According to r²SCAN, TlLaCr2O8 (P4/nnc) has an average volume per atom of 15.3 Å³ per atom.